Ac2H2SeS (space group P-3m1) by r2SCAN -> distance to the next valence band 0.09 eV